{"compound": "Br2ITi", "space_group": "Amm2", "system": "neutral bromine vacancy (site 2 of 3), calculated in a cell of 32 atoms", "method": "rVV10", "density of states within about 0.4 eV of the Fermi level [states/eV per atom]": 1.011}